First-principles data

According to HSE06, the (100) surface of YRu2Ge2 in I4/mmm (4.2 Å film) has an average DOS within approximately ±0.2 eV of the Fermi level of 0.763 states/eV per atom. At the PET-MAD-S 1.6 (machine-learned potential) level, V<sub>5</sub>Ru<sub>6</sub>Zn in No. 65 shows a compression modulus of 199 GPa. According to r2SCAN, the (101) surface of Au<sub>4</sub>Al in No. 87 (11.6 Å film) has a surface energy per unit area of 1.09 J/m². According to rVV10+SOC, the (110) surface of TiAuAl in I4mm (10.4 Å film) has an average DOS within approximately ±0.2 eV of the Fermi level of 0.795 states/eV per atom. At the EAM (force field) level, Fe<sub>2</sub>Pd<sub>6</sub>CuAg in No. 8 shows a θ<sub>D</sub> from elastic constants of 286.8 K. According to r2SCAN+D3(BJ), a neutral S vacancy in a sheet of GaSF (48-atom cell, from the pure elements) has a defect formation energy of 3.57 eV. According to r2SCAN+D3(BJ)-ATM, the (11-20) surface of InAl2BAs4 in R3m (9.8 Å film) (remark: doubtful: it includes the strain energy of another functional's geometry) has a surface energy per unit area of 0.59 J/m². According to HSE06, the (100) surface of ZrNi2Cu in I4/mmm (3.8 Å film) has a vacuum work function of 3.70 eV. According to PBE0, a neutral P vacancy (site 6 of 8) in In<sub>2</sub>Ga<sub>5</sub>AlP<sub>8</sub> in No. 156 (48-atom cell) has a maximum site-projected spin moment of 0.116 μB. At the PBEsol level, a neutral Mo vacancy in WMoPt<sub>2</sub> in No. 123 (32-atom cell, from the pure elements) shows a defect formation energy of 1.80 eV. At the r2SCAN level, the (10-11) surface of Ti<sub>6</sub>NO in No. 163 (8.0 Å film) shows a surface energy per unit area of 2.41 J/m². At the TM level, the (110) surface of VMo<sub>8</sub> in No. 139 (13.2 Å film) shows a vacuum work function of 4.62 eV. At the rVV10 level, a freestanding sheet of CaOBr in No. 12 (3 layers) (remark: doubtful) shows a m<sub>e</sub>* of 0.90 mₑ. According to LDA, substitutional Sn on the Sb site (site 1 of 3) in hexagonal Sb<sub>2</sub>Te (1 in 24) has an average DOS within approximately ±0.4 eV of the Fermi level of 0.196 states/eV per atom. At the PET-OMat-S (machine-learned potential) level, TiTa<sub>2</sub>Te<sub>4</sub> in No. 12 shows an average volume per atom of 24.2 Å^3/atom. At the HSE06+D3 level, a sheet of NbPo2H in R3m (1 layer) shows a calculated minimum direct band gap of 2.101 eV. According to r2SCAN, the (11-20) surface of Sn3Ge4C in P3m1 (10.1 Å film) has a surface energy per unit area of 0.61 J/m². At the r2SCAN level, a neutral Ti vacancy in TiSi<sub>4</sub>C<sub>5</sub> in No. 82 (40-atom cell) shows a total magnetic moment per cell of 4 μB and a maximum site-projected spin moment of 0.504 μB. At the r2SCAN level, a neutral H interstitial in Mg2ZnGa9 in P4/mmm (24-atom cell) shows an average DOS within approximately ±0.4 eV of the Fermi level of 0.305 states/eV per atom. At the r2SCAN level, LaAu<sub>2</sub>Ag<sub>2</sub> in No. 139 shows a lattice parameter a of 4.061 angstrom, a unit cell dimension c of 13.43 angstrom, a mass density of 11.23 g cm⁻³, an average nearest-neighbour interatomic distance of 2.882 angstrom and a minimum interatomic distance of 2.783 angstrom. At the r2SCAN level, W<sub>4</sub>GeSi<sub>7</sub> in No. 99 shows an average DOS within approximately ±0.4 eV of the Fermi level of 0.114 states/eV per atom. At the r2SCAN level, Cr substituting for Si in stishovite (SiO2) in P42/mnm (1 in 16) shows a total magnetic moment per cell of 2 μB and a maximum site-projected spin moment of 1.780 μB. According to SevenNet-l3i5 (machine-learned potential), YTaN<sub>2</sub>O in No. 62 has a lowest ω<sub>opt</sub>(Γ) (< 0 if imaginary) of -102.6 cm-1. According to r2SCAN, the (010) surface of ZrIr<sub>6</sub>Al<sub>5</sub> in No. 65 (6.3 Å film) has an average DOS within approximately ±0.2 eV of the Fermi level of 0.717 states/eV per atom.